chromium niobate (space group C2/m, monoclinic) | PBEsol+U | static relative permittivity 13.9; vs measured: CrNbO4 (P42/mnm): static permittivity = 22 (ceramic, at 4 GHz)